Calculated properties

| crystal | system | theory | remark | change in adsorption energy from the clean surface (positive if weaker) [eV] |
|---|---|---|---|---|
| MoO2I adsorbed on Mo(110) with an C precoverage of 8.9 nm⁻² | 1.12 nm² cell | optB88-vdW//rev-vdW-DF2 | the same calculation in rev-vdW-DF2 missed its lab check on clean surfaces; the surface itself rearranges; the layer rearranges into a higher form than its reference, and a lower one may exist; a bond is so stretched that an adsorbate may be little more than its pieces; an adsorbed state may be short-lived; the layer has a lower arrangement that the search missed; may include a further rebuilding of the surface | -0.03 |